{"formula": "CrAsS4", "sg": "C2/m", "case": "initial structure: C2/m, variant 2", "xc": "LDA", "remark": "doubtful: it includes the strain energy of another functional's geometry", "energy per atom referenced to form 1 in space group C2/m [meV atom⁻¹]": -99.57}